r²SCAN+rVV10 gives a surface Al atom (bonded to 6 Ni and 3 Al, and to O and C of the adsorbate; 0.1 Å above the adsorbate-free surface's top heavy atom; one of 2 alike) beside intact adsorbed Mo(CO)6 on bare (110) face of NiAl (θ = 1.08 nm⁻²) (remark: at best metastable, as a reacted form is lower) a length of the shortest aluminum–nickel bond of 2.40 angstrom, a longest Al-Ni bond distance of 2.59 angstrom, a smallest bond length d(Al–Al) of 2.80 angstrom, a longest Al–Al bond length of 2.99 angstrom, a substrate–adsorbate bond distance d(Al–O) of 1.98 angstrom and a substrate–adsorbate bond distance d(Al–C) of 2.31 angstrom.